With r²SCAN, we obtain for Sc3RhO in #140 a volume dependence of the magnetic moment, ∂ln m/∂ln V of 0.30 and an inverse volume compressibility of 127 GPa.
With HSE06, we obtain for Co2Te5 in #15 a calculated VBM–CBM gap of 0.0 eV.
Calculations on NbWMoCr in #216 with r²SCAN yield a n(Nb 4d) per atom summed over filled states of 4.2, a mean energy of the filled niobium 4d states measured from the Fermi level of -2.45 eV, a n(W 5d) per atom summed over filled states of 4.8, a mean energy of the filled tungsten 5d states measured from the Fermi level of -2.60 eV, a n(Mo 4d) per atom summed over filled states of 5.3 and a mean energy of the filled molybdenum 4d states measured from the Fermi level of -2.57 eV.
Calculations on Ba2CuSi in Amm2 with r²SCAN yield a ΔH_f of -0.3 eV/atom.
Calculations on Ta10W in #12 with r²SCAN yield a K_0 of 211 GPa.
Calculations on CdHfGeO5 in C2/c with r2SCAN with spin–orbit coupling yield a spin-orbit-induced spin splitting in the valence band of 0.00 meV, a valence-band spin-splitting strength α_v of 0.00 eV Å, a conduction-band spin splitting Δ_c of 0.00 meV and a linear spin-splitting coefficient of the conduction band of 0.00 eV Å.
With r²SCAN, we obtain for Ti3ZnC in #221 a wavelength at the reflectance minimum of 400 nm and a minimum reflectance of the dip of 47 %.
With r2SCAN shifted to the HSE06 gap, we obtain for Ba3Y2O6 in #55 a refractive index along the a axis at 589 nm of 1.99, a refractive index n_b at 589 nm of 1.97 and a n (E ∥ c, λ = 589 nm) of 1.99.